When inverse perovskite Ti3InN ((111) in-plane biaxial strain of +2.4%) is calculated with mBEEF, the energy relative to the unstrained cell is 4.734 meV/atom and the mean in-plane stress, positive in tension is 3.088 GPa.

We ran hybrid DFT (HSE06) on KBaAs (potassium barium arsenide) in F-43m (with the lattice vectors of KBaSb) and found that its theoretical smallest direct gap is 1.661 eV, its shear modulus (Hill average) is 8.09 GPa, its Young's modulus (Hill average) is 19.60 GPa, its elastic constant C11 is 32.61 GPa, its elastic constant C12 is 0.72 GPa and its elastic constant C44 is 4.94 GPa.

We ran BEEF-vdW on Zr3Au3Zn3Al2Ga in P-1 (on the lattice of Ti3Au3Zn3Al2Ga) and found that its density of states within about 0.4 eV of the Fermi level is 0.461 states/eV per atom.

When Os4Rh5 intermetallic in I4/mmm is calculated with hybrid DFT (HSE06), the formation energy is 0.02 eV per atom.